DFT results

When KNi$_{3}$TlS$_{2}$ (R$\bar{3}$m, rhombohedral) is calculated with DFT-r2SCAN, the D$_{calc}$ is 5.39 g/cm^3, the energy above the lowest-energy combination of other phases is 62 meV/atom, the crystal binding energy relative to isolated atoms is 3.76 eV per atom and the density of states at the Fermi energy is 0.32 per eV per atom.

We ran linear response in PBEsol on La$_{5}$AcIn$_{2}$ (P4/mmm, tetragonal) and found that its electron-phonon coupling constant is 1.58.